Simulation summary

CuGaMn (space group No. 187) / r2SCAN meta-GGA (remark: doubtful: it includes the strain energy of another functional's geometry) / formation energy -0.15 eV per atom
GaPtZr (space group No. 189) / DFT (PBEsol) / formation energy -1.01 eV per atom
Ba4Ag8SnBiAs6 (space group I-42m) / PET-MAD-S 1.6 (machine-learned potential) / formation energy -0.54 eV per atom
CdGaHgLiTe₄ (space group No. 82) / PET-MAD-S 1.6 (machine-learned potential) / formation energy -0.58 eV per atom
Ag₂RhZn₅ (space group No. 139) / r2SCAN meta-GGA / formation energy -0.19 eV per atom
FeMnSn₄ (space group No. 97) / r2SCAN meta-GGA (remark: doubtful: it includes the strain energy of another functional's geometry) / formation energy 0.11 eV per atom
IrSiSr (space group No. 198) / SOGGA (remark: doubtful: it includes the strain energy of another functional's geometry) / formation energy -0.62 eV per atom
C₅Nb₄W₂ (space group No. 5) / r2SCAN meta-GGA / formation energy -0.47 eV per atom
GeO₆Si₂ (space group No. 46) / r2SCAN meta-GGA / formation energy -2.61 eV per atom
AlBa₂Ge₄Mg₃ (space group No. 115) / vdW-DF-C09 (remark: doubtful: it includes the strain energy of another functional's geometry) / formation energy -0.53 eV per atom
Ti2Fe3As2 (space group R3m) / r2SCAN+rVV10 / formation energy -0.41 eV per atom
Al₅AsP₂Sb₂ (space group No. 160) / r2SCAN meta-GGA / formation energy -0.45 eV per atom
TaPt2SSe5 (space group Cm), sheet, 1 layer / r2SCAN+D3(BJ) / formation energy -0.44 eV per atom
Ge₄HfPd₆ (space group No. 187) / PET-OMat-S (machine-learned potential) / formation energy -0.54 eV per atom
Al₃In₂P₅ (space group No. 160) / revTPSS (remark: doubtful: it includes the strain energy of another functional's geometry) / formation energy -0.38 eV per atom
GeS₂Se₂Sn (space group No. 8), 2D sheet, layer count 1 / r2SCAN+D3(BJ) / formation energy -0.28 eV per atom
Cu₂Pt₃ (space group No. 164) / r2SCAN meta-GGA / formation energy -0.13 eV per atom
Sn3Si4C3 (space group Cm) / LAK (remark: doubtful: it includes the strain energy of another functional's geometry) / formation energy 0.47 eV per atom
CSeTa₂Te (space group No. 156), 2D sheet, layer count 1 / PET-OMAD-S (machine-learned potential) (remark: doubtful: it includes the strain energy of another functional's geometry) / formation energy -0.67 eV per atom
Mg3Y4Co2 (space group P2/m) / optB88-vdW (remark: doubtful: it includes the strain energy of another functional's geometry) / formation energy -0.20 eV per atom
magnesium orthovanadate (Mg₃V₂O₈) (space group No. 64) / WC (remark: doubtful: it includes the strain energy of another functional's geometry) / formation energy -2.65 eV per atom
Ir₆La₂Si₆Sr (space group No. 69) / PET-OMAD-S (machine-learned potential) / formation energy -1.02 eV per atom
AgAl₂V (space group No. 123) / DFT (PBEsol) / formation energy -0.16 eV per atom
Hf2MoO6 (space group C2/m) / r2SCAN meta-GGA / formation energy -3.21 eV per atom